First-principles data

At the rVV10 level, SnSb (tin antimonide) (R3m, rhombohedral) shows a c33 of 42.52 GPa, a c44 of 9.90 GPa and a polycrystalline Poisson's ratio ν (Hill average) of 0.303.

According to HSE06+D3(BJ), C₆H₃F₅O₃Se (P1̄, triclinic) (P = 1 GPa) has a softest optical mode frequency at q = 0 (negative if unstable) of 19.75 cm^-1.

At the LDA+U level, NiBiF₅ (nickel bismuth fluoride) (C2/c, monoclinic) (all spins aligned parallel) shows a magnetic moment per atom of 0.29 μB/atom.

At the DFT-HSE06 level, intermetallic VFe₅Al₂ (R3̄m, rhombohedral) (remark: doubtful: the run may have ended in a false, metastable or unconverged electronic or spin state) shows a magnetic moment per atom of 0.65 μB/atom.

According to DFT-r2SCAN, Au6PbBi (Pmm2) has an atomic volume of 21.1 Å³/atom.

At the SevenNet-l3i5 (machine-learned potential) level, WCrSi₄C₆ (P3m1, trigonal) shows an atomic volume of 11.0 Å³/atom.

At the sX-LDA level, monoclinic Ga₂Se₃ (under +5.4% shear between [100] and [010]) shows a computed band-gap energy of 1.73 eV. In the lab, unstrained Ga2Se3 (β, Cc) shows a band gap of 1.96 eV (300 K, indirect, electroabsorption).

At the DFT-r2SCAN level, Ga2Al4Sb3As3 (Cm) shows an avg. NN distance at the Sb site (4 neighbors) of 2.629 angstrom.